amorphous InGaZnO4, H atom (neighbours Zn at 1.72 Å (which has 4 O), In at 1.79 Å (5 O); nearest O at 2.35 and 2.48 Å) at interstitial H (charge -1; as H on metal; nearest metals Zn at 1.7 Å, In at 1.8 Å, Zn at 2.8 Å, In at 2.8 Å and Ga at 2.9 Å) by DFT-r2SCAN (remark: such values missed their lab check, which had only other elements; a learned potential made the glass; usually not the lowest form at this charge) => quadrupole coupling C_Q of ²H 0.080 MHz, field-gradient asymmetry η 0.02